According to RPBE, hcp-Ru STGB (11-23)[1-100] with Si solute (1 solute atom per 0.83 nm²) (remark: only its sign in r2SCAN was checked against measurements) has a Rice-Wang strengthening energy per solute atom (positive = strengthening, negative = embrittling), solute in its most stable site on either fracture surface of -0.72 eV.
According to DFT (PBEsol), Ni-site Sn at the [1-10] symmetric tilt Σ3 (112) grain boundary in CsCl-type NiAl (1 solute atom per 0.80 nm²) (remark: not checked against measurements) has a Rice-Wang strengthening energy per solute atom (positive = strengthening, negative = embrittling), solute in its most stable site on either fracture surface of -3.54 eV.
According to RPBE, Sc at the Al(111)/TiN(111) coincidence interface with Ti-terminated TiN (area per solute 0.90 nm², supercell with 13:12 surface cells, rotation angle 16.1°, in-plane strains in TiN of -1.7% and -1.7%) (remark: the same calculation in r2SCAN missed its lab check; an idealized interface, with no sites tried inside the TiN; the fracture surfaces are metastable; the conductor would break within itself first) has a Rice-Wang change in work of separation per solute atom, solute on the Al fracture surface (negative if embrittling) of -0.33 eV.
At the r2SCAN meta-GGA level, Mn substituting for Ru at the Σ3 (112)[1-10] symmetric tilt grain boundary in CsCl-type RuAl (one solute atom per 0.87 nm²) (remark: not checked against measurements; the host has moments that may be an artifact) shows a Rice-Wang strengthening energy per solute atom (positive = strengthening, negative = embrittling), solute in its most stable site on either fracture surface of -0.82 eV, a W_sep(segregated) − W_sep(clean), solute at the lowest-energy site on either fracture surface of -0.15 J m-2 and a fracture-surface segregation energy, lowest over the sites of both surfaces, relative to substitutional solute in bulk RuAl (negative = attractive) of -1.11 eV.
According to RPBE+D4, W at the CSL interface of Ru(0001) with two graphene layers (solute coverage of one atom per 0.82 nm², surface unit cells matched 13:16, relative rotation 13.9°, -1% and -1% strain on graphene) (remark: the same calculation in r2SCAN missed its lab check; an idealized interface, with no sites tried inside the graphene) has a per-solute change in Griffith work of fracture with the solute retained on the graphene surface (Rice-Wang theory, negative if embrittling) of 8.60 eV.
According to DFT (PBEsol), H segregant at the O-terminated Rh(111)/SiO2(0001) coincidence interface (SiO2 as α-quartz) (area per solute 0.81 nm², supercell with 13:4 surface cells, rotation angle 13.9°, in-plane strains in SiO2 of -1.5% and -1.5%) (remark: the same calculation in r2SCAN missed its lab check; an idealized interface, with no sites tried inside the SiO2; the fracture surfaces are metastable; the bare oxygen-rich face may have a lower form) has a Rice-Wang change in work of separation per solute atom, solute on the Rh fracture surface (negative if embrittling) of 0.26 eV.
At the DFT (PBEsol) level, Ni solute atom at the [1-10]-axis Σ3 symmetric tilt CSL boundary on the (111) plane of bcc Mo (1 solute atom per 0.69 nm²) (remark: only its sign in r2SCAN was checked against measurements) shows a free-surface minus interface segregation energy per solute atom (Rice-Wang, negative = embrittling), with the solute at its as-cleaved surface site of 0.35 eV.
At the r2SCAN meta-GGA level, oxygen at the coincidence-lattice interface between the (111) face of Rh and the (001) face of TiN (area per solute 1.00 nm², supercell with 16:11 surface cells, rotation angle 4.3°, in-plane strains in TiN of 2.4% and -0.8%) (remark: this method missed its lab check; an idealized interface, with no sites tried inside the TiN; the host has moments that may be an artifact) shows a ΔW_sep per solute atom (Rice-Wang), solute on the TiN fracture surface, negative for embrittlement of -2.12 eV and a ΔW_sep (solute on the TiN fracture surface) of -0.34 J m-2.
According to RPBE, the Cu(111)/bcc Ta(110) CSL heterointerface containing C (A = 0.78 nm² per solute, coincidence lattice of 14:10 surface meshes, azimuthal rotation 10.2°, Ta strained by 3.1% and -2.7%) (remark: the same calculation in r2SCAN missed its lab check; an idealized interface, with no sites tried inside the Ta; the conductor would break within itself first) has a Rice-Wang change in work of separation per solute atom, solute on the Ta fracture surface (negative if embrittling) of -0.55 eV.
At the r2SCAN meta-GGA level, Pd at the Cu(111)/TiN(111) coincidence interface with Ti-terminated TiN (area per solute 0.66 nm², supercell with 4:3 surface cells, rotation angle 30°, in-plane strains in TiN of -2.4% and -2.4%) (remark: this method missed its lab check; an idealized interface, with no sites tried inside the TiN; the conductor would break within itself first) shows a Rice-Wang change in work of separation per solute atom, solute on the Cu fracture surface (negative if embrittling) of 0.07 eV and an areal change in interface separation energy caused by the solute, solute left on the Cu surface of 0.02 J m-2.
According to DFT (PBEsol), interstitial C at the Σ3 (111)[1-10] symmetric tilt grain boundary in fluorite NiSi2 (one solute atom per 0.88 nm²) (remark: not checked against measurements) has a Rice-Wang strengthening energy per solute atom (positive = strengthening, negative = embrittling), solute in its most stable site on either fracture surface of -0.02 eV.
According to RPBE, Al-site Cl at the [1-10] symmetric tilt Σ3 (111) grain boundary in CsCl-type RhAl (1 solute atom per 0.61 nm²) (remark: not checked against measurements; the fracture surfaces are metastable) has a Rice-Wang strengthening energy per solute atom (positive = strengthening, negative = embrittling), solute in its most stable site on either fracture surface of -3.49 eV.